OH-terminated α-cristobalite SiO2(101), 4.9 single SiOH/nm², reaction O-Sn(NMe2)3* + H → O-Sn(NMe2)2* + HNMe2 (ligand's removal by a hydrogen atom; following O-H* + Sn(NMe2)4 → O-Sn(NMe2)3* + HNMe2; the grafted Sn is bonded to one O of the surface), 1.63 nm² cell
functional: HSE06-D3(BJ)//r²SCAN+rVV10
remark: not checked against measurements; a barrierless path may exist; a lower path may exist; the surface has already gained unpaired spins
activation barrier (from the adsorbed state): 0.88 eV
overall barrier (largest rise from any state to a later one, desorption included): 0.90 eV

Si(100)-(2×1), with one NH2 and one H on each dimer, and every NH2 on the same side of the row, reaction N-H* + GaMe3 → N-GaMe2* + CH4 (first ligand exchange), 1.18 nm² cell
functional: HSE06-D3(BJ)//r²SCAN+rVV10
remark: r2SCAN+rVV10 missed its lab check on barriers
activation barrier (from the adsorbed state): 1.35 eV
transition-state energy (relative to the separated reactants): 0.31 eV
reverse barrier (from the adsorbed products): 1.95 eV
overall barrier (largest rise from any state to a later one, desorption included): 1.35 eV

amorphous Si3N4 with 4.3 NH2 and 4.3 NH per nm², reaction phenol → OPh* + H* (by O-H scission, opening one of the surface's Si-N bonds), 1.16 nm² cell
functional: rev-vdW-DF2//r²SCAN+rVV10
remark: r2SCAN+rVV10 missed its lab check on barriers; its edge-sharing tetrahedra may be unusually reactive; one patch of a glass that a learned potential made; the slab has a lower form
activation barrier (from the adsorbed state): 1.13 eV
transition-state energy (relative to the separated reactants): 0.12 eV

Ge(100)(2×1) with two H atoms per dimer (one on each Ge), etch step (*Ge)2(*GeH)GeH + H2O(g) → (*Ge)2GeH(OH) + *GeH2 (H2O breaking the Ge-Ge dimer bond), 1.28 nm² cell
functional: HSE06-D3(BJ)//r²SCAN+rVV10 with a ωB97M-V cluster correction
remark: r2SCAN+rVV10 missed its lab check on barriers
activation barrier (from the adsorbed state): 1.45 eV
transition-state energy (relative to the separated reactants): 1.26 eV
reverse barrier: 1.23 eV
overall barrier (largest rise from any state to a later one): 1.45 eV

a-HfO2 with a surface OH coverage of 6.7 per nm², reaction C5H13O2Si* + H2 → C5H14O2Si + H* at a full inhibitor layer of trimethoxy(propyl)silane (bound by Si(nPr)(OMe)3 + H* → SiC5H13O2* + CH4O; 2.5 per nm²), 1.19 nm² cell
functional: HSE06-D3(BJ)//r²SCAN+rVV10
remark: r2SCAN+rVV10 missed its lab check on layers' densities and losses; a higher saddle may lie on the way; one patch of a glass that a learned potential made; the reference surface relaxed to a lower form
activation barrier (from the adsorbed state): 1.97 eV
transition-state energy (relative to the separated reactants): 1.91 eV

Si0.5Ge0.5(100)-(2×1), with one Cl on each dimer atom, etch step (*Ge)2SiCl2 + HCl(g) → (*Ge)SiCl3 + *GeH (HCl breaking the Si-Ge back bond; once the site has reacted with 1 Cl2), at the Si that starts bonded to Cl at 2.03, Cl at 2.09, Ge at 2.37 and Ge at 2.43 Å, whose 2.37 Å bond breaks, 1.22 nm² cell
functional: HSE06-D3(BJ)//r²SCAN+rVV10 with a ωB97M-V cluster correction
remark: r2SCAN+rVV10 missed its lab check on barriers; a lower path may exist; includes the strain of a crowded layer; one random arrangement of the alloy; other bonds change too
activation barrier (from the adsorbed state): 2.02 eV
transition-state energy (relative to the separated reactants): 1.85 eV
reverse barrier: 1.74 eV
overall barrier (largest rise from any state to a later one): 2.02 eV